First-principles data

Formula, Space group, Case, Functional, Remark, Result
free-standing (100) slab of tetragonal (P42/nmc) HfO2 with 8 cation layers, -, "(a, b, c) = (3.6, 3.6, 5.2) Å for indexing, bare slab in a (1 × 2) simulation cell", r2SCAN on r2SCAN+rVV10 geometries, not checked against measurements, "polymorph energy of the bulk from which the slab was cut, measured from the monoclinic (P21/c) bulk 147.5 meV per cation"
"OH/H-terminated Si(100)-(2×1) (one of each per dimer, all OH on the same side of the dimer row)", -, "surface Si atom (bonded to O and Si, and to F and Cl of the adsorbate; 0.6 Å above the adsorbate-free surface's top heavy atom) beside reacted ClF3 (split into Cl (on Si) and 3 × F (on Si)), adsorbate coverage of 0.85 per nm²", r2SCAN+rVV10, other products may be lower, Si–O bond length 1.64 Å; Si-Si bond distance 2.34 Å; Si–F bond length to the adsorbate 1.60 Å; Si–Cl bond length to the adsorbate 2.03 Å
alpha-alumina, R-3c, "Ru_i, most favourable atomic arrangement for each defect charge", r2SCAN, not checked against measurements, "relaxation volume for q = +3, EF at the VBM 19.6 Å^3; charge-state +3 relaxation volume, Fermi level pinned to the conduction band edge 43.5 Å^3"
"Si(001)-(2×1):H surface, apart from the reacting sites", -, "reaction SiH2Cl* + H* → SiH2* + HCl(g) (elimination from an adsorbed fragment; the group's Cl leaves with the other site's H, and its Si atom bonds to that site) at neighbouring atoms of two dimers in one row (Ge-SiH2Cl and Ge-H), 2.36 nm² supercell", transition-state theory on ωB97M-V//r2SCAN+rVV10 with a CCSD(T) cluster correction, not checked against measurements, "log10 k (s⁻¹) for barrier crossing from the initial state of the path, 400 °C -9.3; log10 k (s⁻¹) for barrier crossing from the initial state of the path, 600 °C -4.1; log10 k (s⁻¹) for barrier crossing from the initial state of the path, 800 °C -0.9; log10 k (s⁻¹) for barrier crossing from the initial state of the path, 1000 °C 1.4"
"F–Fe pair (neutral atoms, isolated)", -, "lowest-lying state found, classical elastic scattering, repulsive part of the interaction, vs. relative kinetic energy", scalar-relativistic MP2, not checked against measurements, MTCS at 100 eV 2.17 Å²; MTCS at 300 eV 1.23 Å²; MTCS at 1000 eV 0.619 Å²; MTCS at 3000 eV 0.277 Å²
"SiO2(101) (α-cristobalite, single SiOH: 4.9 nm⁻²)", -, "B atom (bonded to 3 Cl, and to O of the surface) of intact adsorbed BCl3, adsorbate coverage of 0.61 per nm²", r2SCAN ΔSCF on r2SCAN+rVV10 geometries, not checked against measurements, "ΔBE(B 1s) vs. gas-phase BCl3 (reference B bonded to 3 Cl) -1.04 eV; B 1s XPS shift due to initial-state effects, relative to B with 3 bonded Cl neighbors in BCl3 vapor -0.25 eV; final-state contribution to the B 1s core-level shift relative to B bonded to 3 Cl in gas-phase BCl3 -0.79 eV"
gaseous BCl2(NMe3), -, name: dichloro(trimethylamine)boron, binary-encounter-Bethe (BEB) theory on Hartree-Fock orbitals with an ωB97M-V threshold, not checked against measurements, maximum total electron-impact ionization cross section 18.6 Å²; peak position of the electron-impact ionization cross section 72 eV
Ir, Fm-3m, "P migration by the interstitial mechanism, at the highest saddle for diffusion in three dimensions, P next to 4 Ir", r2SCAN, -, Bader charge on P 1.22 e; V_Bader(P) 7.7 Å^3